| Compound | Symmetry | Theory | Atomic volume [Å³ per atom] |
|---|---|---|---|
| Ni2K3F8 | Pmma | HSE | 15.2 |